{"compound": "BaPtGa₂(112̄0) surface", "space_group": "#166", "system": "film thickness 6.4 Å", "method": "HISS+SOC", "work function [eV]": 3.40}
{"compound": "Ti2TeSe6", "system": "Sb substituting for Te in a sheet, 1 in 5", "method": "r2SCAN+D3(BJ)", "work function [eV]": 5.62}